rev-vdW-DF2 predicts that O single adatom on anatase TiO2 (101), no adsorbates (remark: the same calculation in r2SCAN+rVV10 missed its lab check on barriers) has an adatom migration barrier for hopping in the second most favourable direction of 1.339 eV.
TASK predicts that near-interfacial V_O defect with one N atom added, a-HfO2 on a-InGa3Zn2O8 (1.0 Å deep in a-HfO2, measured from interface 1) (remark: one site in one model; a metastable level in HSE06; the defect moves or rebonds away from this site; includes a wider rearrangement of the stack; the same calculation in HSE06 missed its lab check) has an ε(+4/+3) − E_VBM, a-InGa3Zn2O8 of 1.72 eV, an ε(+3/+2) − E_VBM, a-InGa3Zn2O8 of 1.99 eV and an ε(+2/+1) − E_VBM, a-InGa3Zn2O8 of 1.26 eV.
DD-r2SCAN predicts that a bismuth substitutional on boron (Bi_B) in cubic boron arsenide (M_tot = 1 μ_B at q = +1, M_tot = 0 μ_B at q = 0) (remark: such values missed their lab check) has an Eem for electron capture at q = +1 (vertical, if radiative) of 0.71 eV, a vertical optical ionization energy, electron to the conduction band, initial charge state 0 of 1.00 eV, a vertical transition energy for radiative hole capture, initial charge state 0 of 0.88 eV and a vertical optical ionization energy, hole to the valence band, initial charge state +1 of 1.17 eV.
HSE06 on r2SCAN+rVV10 geometries predicts that vacancy-compensated layered hexagonal ZnO (buckling fixed at zero, 4.17 cation% Na, 2.08% of O sites vacant) (stress-free, Zn46Na2O47 SQS supercell, one configuration) (remark: not checked against measurements) has a relative energy with respect to the wurtzite phase of 108.1 meV per formula unit.
rev-vdW-DF2 on r2SCAN+rVV10 geometries predicts that one O atom on free-standing monolayer h-BN with a four-atom hole (one N and its three neighbours) (remark: r2SCAN+rVV10 missed the one such barrier measured; bonds of the sheet break open; partly strain, at r2SCAN+rVV10's lattice constant) has an energy of the penetration transition state with respect to the isolated atom of -5.15 eV, a permeation transition-state energy relative to ½ O2 of -2.09 eV and a penetration TS energy referenced to an adatom on the defect-free sheet of -3.21 eV.
DFT (r2SCAN) gives tetragonal (P42/nmc) Hf0.5Zr0.5O2 with Y on 9.38% of the cation sites and V on 9.38% of the cation sites (stress-free, one quasi-random Hf13Zr13Y3V3O64 cell) (remark: not checked against measurements) a computed electronic band gap (counting any defect levels) of 2.5 eV.
HSE06-D3(BJ)//r2SCAN+rVV10 gives the etch step (*GeCl)(*Si)2SiCl + HCl(g) → (*GeCl)(*Si)SiCl2 + *SiH (HCl breaking the Si-Si back bond) on chlorine-passivated Si0.5Ge0.5(100)-2×1 surface with a single Cl bonded to every dimer atom (Si site, nearest neighbors before the step: Cl 2.05 Å, Si 2.34 Å, Si 2.36 Å, Ge 2.47 Å, bond broken: 2.36 Å, cell area: 1.22 nm²) (remark: r2SCAN+rVV10 missed its lab check on barriers; one random arrangement of the alloy) an Ea (from the adsorbed state) of 1.71 eV, an ETS (relative to separated reactants) of 1.54 eV, a reverse barrier of 1.53 eV and an overall activation energy (maximum energy increase from any state to any subsequent state) of 1.71 eV.
HSE06-D3(BJ)//r2SCAN+rVV10 with a CCSD(T) cluster correction predicts that the reaction (O)2AlCl* + H2O → (O)2Al(OH)* + HCl (co-reactant's ligand exchange; following O-H* + AlCl3 → O-AlCl2* + HCl and then O-H* + O-AlCl2* → (O)2AlCl* + HCl; the grafted Al is bonded to two O and one OH of the surface) on amorphous SiO2 with 4.1 × 10¹⁴ OH groups/cm² (simulation cell of area 1.45 nm²) (remark: not checked against measurements; includes a rearrangement of the surface; one patch of a glass that a learned potential made) has a reactant adsorption energy (negative if bound) of -1.28 eV.
r2SCAN ΔSCF on r2SCAN+rVV10 geometries gives a Cl atom (bonded to Hf of the surface; accepting an H bond from O) of reacted SiMeCl3 (split into CH3Cl2Si (on Hf and O) and Cl (on Hf)) on hydroxylated (-111) surface of monoclinic HfO2 with 2.3 terminal and 2.3 bridging OH groups per nm² (at a coverage of 0.76/nm²) (remark: its lab check passed, but had no case like this; other products may be lower) a Cl 2p3/2 BE (vs. E_vac of the adsorbate-free surface, one-point calibration to experiment) of 202.88 eV.
ωB97X-D3(BJ) predicts that the gas-phase abstraction SiH(N(CH3)2)3 + NH2 → Si(N(CH3)2)3 + NH3 has a N-H distance (new bond, second product) of 1.01 angstrom, a Mayer bond order of the new N-H bond in the second product of 1.00 and a Hirshfeld charge of the nitrogen atom in the second product of -0.33 e.
r2SCAN+rVV10//rev-vdW-DF2 predicts that CH3CH2O adsorbed on Rh(111) precovered with 1.3 hfac per nm² (1.57 nm² cell, hfac: hexafluoroacetylacetonate) (remark: the same calculation in rev-vdW-DF2 missed its lab check on clean surfaces; the slab's lower magnetic state isn't used) has a reaction energy to form it from the gases CH4, H2O and H2 of 0.98 eV.
DFT (r2SCAN) gives a Ga atom (neighbours O at 1.81, 1.87 and 1.91 Å; nearest metal Zn at 3.00 Å; 1.74 Å from the defect) with the most spin in its sphere at an O vacancy (charge +1; the missing O was bonded to 2 Ga and 1 Zn; nearest metals Ga at 1.7 Å, Ga at 1.8 Å, Zn at 2.1 Å, Zn at 3.1 Å and Ga at 3.3 Å) in amorphous Ga-Zn oxide (Ga:Zn = 2:1) (remark: not checked against measurements; a learned potential made the glass; this method's Ga and In couplings were 30 to 70% too small in two measured radicals; the isotropic part lacks core polarization; this form is never the stable one in HSE06) an isotropic component of the ⁶⁹Ga hyperfine coupling tensor of 1647 MHz, a smallest-magnitude principal value of the ⁶⁹Ga hyperfine tensor of 1589 MHz, a ⁶⁹Ga hyperfine tensor eigenvalue of second-largest magnitude of 1591 MHz and a principal ⁶⁹Ga hyperfine coupling constant of largest magnitude of 1760 MHz.
B3LYP-D4/C-PCM gives the first transition state in the aqueous cleavage of the Si-O bond of Si(OSiH3)F2-OSiH3 (a cluster model of SiO2) by acid hydrolysis with H3O⁺ (2 further explicit waters, etchant at 1 mol/L, associative path; at this point: Si-O forms) a Si(central)–O(leaving) bond length of 1.640 angstrom, a magnitude of the imaginary wavenumber of 150 cm^-1, a Si-O distance (forming bond) of 2.314 angstrom and an angle between the forming bond and the leaving-group bond of 83 deg.
DFT (r2SCAN) gives the carbon-fluorine pair (C_Si–F_i) in 4H-silicon carbide (Si_h site, net magnetic moment 0 μB when the charge is +1 and 1 μB when it is 0) (remark: one charge is never the lowest (negative U)) a ΔQ in the one-dimensional configuration coordinate diagram (+1/0) of 1.06 amu^½ Å and a ΔR_max between charge states +1 and 0 of 0.17 angstrom.
hybrid DFT (HSE06) gives C on Al's site next to Zn on Al's site in alpha-Al2O3 (R-3c) (charge +3, spin 3/2, about C3 symmetry, nucleus: Zn with 3 O at 1.88 Å, part of the defect, 5.19 Å from the atom with the most spin) (remark: a state with opposed spins is lower; the ground state is unsure; the isotropic part lacks core polarization) a ⁶⁷Zn Fermi contact parameter a of 0.04 MHz and a ⁶⁷Zn dipolar hyperfine coupling T (A∥ = a_iso + 2T) of 0.03 MHz.
DFT (r2SCAN) gives an In atom (bonded to 6 O; 2.68 Å from the defect) at an O vacancy holding one H (charge -1; as H on metal; the missing O was bonded to 4 In; nearest metals In at 2.0 Å, In at 2.2 Å, In at 2.3 Å, In at 2.4 Å and Zn at 3.3 Å) in amorphous indium-zinc oxide (5:1 In:Zn) (remark: not checked against measurements; a learned potential made the glass; it may ionize in a larger cell; metals trap two of the electrons, and in HSE06 such forms are almost never as stable as charge +1; without the cell's charged background, about 0.2 eV higher per unit of positive charge; with the core hole its sign may differ) an initial-state In 1s core-level shift (CLS) from the mean In binding energy in the defect-free film of 0.68 eV and a change in the atom's initial-state In 1s binding energy on introducing the defect of 0.11 eV.
r2SCAN+rVV10 on rev-vdW-DF2 geometries gives an ordered monolayer of the thiol C7H8S (R-SH → RS* + H*, R = benzyl, H* on a surface anion) on clean rutile SnO2(110) slab (remark: this kind of calculation missed its lab check; sensitive to the slab's thickness) a most favourable monolayer density in terms of energy per molecule (of 2.33, 3.11 and 4.66) of 2.33 molecules/nm².
ωB97M-V/C-PCM//B3LYP-D4 gives the aqueous cleavage of the Zn-O bond of Zn(OH)(H2O)2-OZn(OH)(H2O)2 (a cluster model of an oxide of In, Ga, Zn or Sn, such as IGZO or ITO) by Cl⁻ (3 added explicit waters, c(etchant) = 1 mol/L, via initial addition of the new group to the metal) (remark: this method missed its lab check; includes the metal's uptake of water; the metal may hold too few waters; forms with a further bridge, which can be much lower, were left out) a Gibbs free energy of the reactant complex relative to the separated reactants at 25 °C of -17.1 kJ mol⁻¹ and a ΔG(separated reactants → intermediate) at 25 °C, with the bond still intact and a new ligand other than water on the metal of -46.5 kJ mol⁻¹.
hybrid DFT (HSE06) gives near-interfacial V_O defect with one Cl atom added, a-HfO2 on a-SiO2 (5.5 Å deep in a-HfO2, measured from interface 1) (remark: one site in one model; not checked against measurements) an energy required to remove the Cl atom to a free neutral atom at fixed defect charge +1 of 4.04 eV and an energy required to remove the Cl atom to a free neutral atom at fixed defect charge 0 of 3.47 eV.
HSE06 ΔSCF on r2SCAN geometries predicts that a Ga atom (with a share of the trapped electrons; neighbours O at 1.96, 1.96 and 1.99 Å; nearest metal Zn at 2.32 Å; 2.84 Å from the defect) at interstitial H (charge -1; as a hydroxyl; nearest metals In at 2.6 Å, Ga at 2.8 Å, In at 2.9 Å, Ga at 3.0 Å and In at 3.1 Å) in amorphous In-Ga-Zn oxide (In:Ga:Zn = 2:3:1) (remark: not checked against measurements; a learned potential made the glass; metals trap two of the electrons, and in HSE06 such forms are almost never as stable as charge +1; includes a lasting rearrangement of the glass; without the cell's charged background, about 0.2 eV higher per unit of positive charge) has a Ga 2p binding energy relative to the average for gallium in the defect-free film of -0.62 eV.
ωB97M-V/SMD//B3LYP-D4 gives the first transition state in the aqueous cleavage of the Si-H bond of SiH(NH2)2-H (a cluster model of hydrogen-rich nitride or polysilazane) by HF2⁻ (3 further explicit waters, etchant at 1 mol/L, associative path; at this point: Si-F forms) a WBI of the Si–H bond to the leaving group of 0.90, a charge of the central Si in Knizia's intrinsic atomic orbital scheme of 1.25 e, an IAO partial charge of the leaving hydrogen atom of -0.17 e and a Wiberg index of the developing Si···F bond of 0.09.
HSE06 on r2SCAN geometries gives a Zn atom (bonded to 4 O; 3.51 Å from the defect) at an O vacancy holding two H (charge 0; as two H on metals; the missing O was bonded to 1 In and 3 Zn; nearest metals Zn at 1.8 Å, In at 1.9 Å, Zn at 2.0 Å, Zn at 3.2 Å and Zn at 3.2 Å) in amorphous InGaZnO4 of low density (4.75 g/cm³) (remark: such values missed their lab check; a learned potential made the glass; includes a lasting rearrangement of the glass; the sign means little, as η is near 1) a zinc-67 quadrupolar coupling C_Q of -26.0 MHz.
hybrid DFT (HSE06) predicts that an N vacancy with added 2 H near the interface of Si3N4 on the polar faces of GaN (1.4 Å into the amorphous Si3N4 from interface 2, the N face, (000-1), of GaN against Si3N4) (remark: one site in one model; not checked against measurements) has a total detachment energy of 2 H to free atoms at unchanged charge state +1 of 6.05 eV and an Eb relative to 2 isolated H atoms (Eb > 0 if bound), EF at the conduction band minimum of GaN of 5.14 eV.
harmonic transition-state theory on RPBE//rev-vdW-DF2 predicts that the reaction Mo(CH2CHCHCH2)3* + O* → Mo(CH2CHCHCH2)2(CH2CHCCH2)* + OH* on Mo(110) precovered with 9.1 O per nm² (1.75 nm² cell) (remark: may be too fast, as any rise to the separated fragments isn't counted) has a log10 of the forward rate constant in s⁻¹ at 200 °C, per site at unit coverages of 6.2, a log10 of the forward rate constant in s⁻¹ at 300 °C, per site at unit coverages of 7.7 and a log10 of the forward rate constant in s⁻¹ at 400 °C, per site at unit coverages of 8.9.
PBE0-D4//rev-vdW-DF2 predicts that solid Cr(C20H30Si) (C20H30Si has SMILES Cc1c(C)c(C)[c-]([Si](C)(C)[c-]2c(C)c(C)c(C)c2C)c1C) (molecular crystal, space group P-1, 4 formula units per primitive cell) (remark: the same calculation in rev-vdW-DF2 missed its lab check on differences between like compounds) has a sublimation energy at 0 K without ZPE of 108.0 kJ mol⁻¹, a molar enthalpy of sublimation at T = 298 K, taken as the electronic sublimation energy minus 2RT of 103.1 kJ mol⁻¹ and a dispersion component (D4) of the static energy of sublimation of 128.9 kJ mol⁻¹.
rev-vdW-DF2 gives AlH2(EtCp) adsorbed on Al-terminated Ni2Al3(10-11) (remark: an adsorbate's ring lies on the surface, and has nearly left its metal) a longest aluminum-hydrogen bond length in the adsorbate of 1.74 angstrom.
r2SCAN ΔSCF on r2SCAN+rVV10 geometries predicts that a surface Cu atom (bonded to 2 O, and to C and Mo of the adsorbate; 0.8 Å below the adsorbate-free surface's top heavy atom) beside intact adsorbed Mo(CO)6 on bare Cu2O(111) (coverage 0.81 per nm²) (remark: its lab check passed, but had no case like this; another termination may be more stable; the surface is metastable, as it has a lower form; partly dissociated, with a bond stretched by over 18%; includes a rearrangement of the slab; a bond of the surface opens; less sure for a transition metal in a compound) has a XPS chemical shift of Cu 2p3/2 from the substrate component of 0.14 eV, a ΔBE_initial(Cu 2p3/2) vs. substrate peak of -0.13 eV and a Cu 2p3/2 XPS shift due to final-state effects, measured from the substrate's own peak of 0.27 eV.
ωB97M-V//ωB97X-D3(BJ) predicts that the gas-phase ligand exchange NbI5 + TiCl4 → NbClI4 + TiCl3I (remark: not checked against measurements) has a reaction enthalpy ΔHr (298 K) of 0.5 kJ mol⁻¹, a Gibbs free energy of reaction at 100 °C and 1 bar of -6.3 kJ mol⁻¹, a Gibbs free energy of reaction at 200 °C and 1 bar of -8.2 kJ mol⁻¹, a Gibbs free energy of reaction at 300 °C and 1 bar of -10.2 kJ mol⁻¹ and a Gibbs free energy of reaction at 400 °C and 1 bar of -12.2 kJ mol⁻¹.
rev-vdW-DF2 predicts that the ML PtSe2/ML In2Te3 vdW heterostructure (In2Te3 in the polar α-In2Se3 phase) (2×2 on √3×√3 R30°, polar layer lattice-matched by strain and polarized toward PtSe2, contact on its tetrahedral side) (remark: not checked against measurements) has a vacuum-to-vacuum electrostatic potential step (top minus bottom) of 0.626 V.
optB88-vdW//rev-vdW-DF2 predicts that the elementary step *MoF6 → *MoF5 + *F on tetragonal-phase MoSi2(110) with mixed Mo/Si termination (remark: the same calculation in rev-vdW-DF2 missed its lab check; DFT didn't follow the whole path) has an Ea from the adsorbed reactant of 0.21 eV and a TS energy vs. gas-phase reactant of -1.99 eV.
DD-RSH-CAM predicts that a gold interstitial defect (Au_i) in rhombohedral antimony telluride (R-3m) has a nearest-neighbour Au–Te distance, charge state +1 of 2.91 angstrom and a nearest-neighbour Au–Sb distance, charge state -1 of 2.64 angstrom.
r2SCAN+rVV10 gives an isolated Cu adatom on Ta(110) with 25% Zn in the top layer (remark: this method missed its lab check on metal adatoms; the added element's arrangement is assumed; one such structure, met by chance) a free-atom-referenced adsorption energy once the atom has entered or restructured the surface of -4.064 eV.